First-principles data

WCo3CuAl3 (P4mm)
functional: hybrid DFT (HSE06)
calculated band gap: 0.00 eV